DFT results

When Ti2O2N (space group R-3m) is calculated with r²SCAN, the volume is 11.2 Å³/atom.
When Lu2Nb3N (space group P4/nmm) is calculated with r²SCAN (remark: the magnetic order is undecided), the largest atomic moment is 0.20 μB, the magnetisation is 0.01 T, the size of the spin polarisation at Fermi level is 0.00 % and the lead of parallel spins over the best other order is 1 meV per magnetic atom.
When KAg2VO4 (space group I4/mcm, #140) is calculated with r²SCAN+rVV10, the volume is 17.1 Å³/atom.
We ran r²SCAN on Ta3Co3GaSb2 (space group Imm2, #44) and found that its shear modulus is 95 GPa and its Young's modulus is 243 GPa.
We ran G0W0@r²SCAN on Li3InV2O8 (space group C2/m, #12) and found that its least direct gap by G0W0 from r2SCAN is 5.65 eV and its excess of the least direct gap over the band gap by G0W0 from r2SCAN is 0.07 eV.
When YSc15SnSi15O56 (space group C2, #5) is calculated with r²SCAN, the density is 4.43 g/cm³, the energy above competing phases is 84 meV/atom and the cohesive energy is 6.69 eV/atom.
We ran r²SCAN on the (10-11) facet of BeS (space group R3m, #160) and found that its surface energy is 0.81 J/m2.
We ran r²SCAN on rock-salt HfN (space group Fm-3m) and found that its density is 13.80 g/cm³, its energy above competing phases is 39 meV/atom, its cohesive energy is 7.45 eV/atom and its states at Fermi level is 0.30 per eV per atom. Experimentally, it has a density of 14 g/cm³ (theoretical density) and a cohesive energy of 7.57 eV per atom (cubic, atomization energy from thermochemical data at 298 K).
We ran r²SCAN on a neutral nitrogen vacancy in Mn2ThU7N16 (space group Amm2, #38) and found that its change of the net moment by a vacancy is 3.12 μB.
We ran r²SCAN+U on TiVO4 (space group C2/m) and found that its formation energy is -2.86 eV/atom.
We ran r²SCAN on CsPt8Si8 (space group P422, #89) and found that its formation energy is -0.64 eV/atom.
We ran r²SCAN on MnTi3N4 (space group P4/mmm, #123) and found that its volume is 9.5 Å³/atom.
When CoRuAl2 (space group P4/mmm, #123) is calculated with r²SCAN, the largest atomic moment is 0.71 μB, the magnetisation is 0.00 T, the size of the spin polarisation at Fermi level is 0.00 % and the lead of parallel spins over the best other order is -8 meV per magnetic atom.
When In2BiP (space group I-42d, #122) is calculated with r²SCAN+rVV10, the share of the equilibrium shape on {001} is 2 %.
We ran r²SCAN on the (110) surface of MoFeSi (space group F-43m) (no spin) and found that its surface energy is 2.99 J/m2.
When Ba3Ge4Te (space group I4/mcm) is calculated with r²SCAN+rVV10, the density is 5.20 g/cm³, the energy above competing phases is 33 meV/atom and the cohesive energy is 4.16 eV/atom.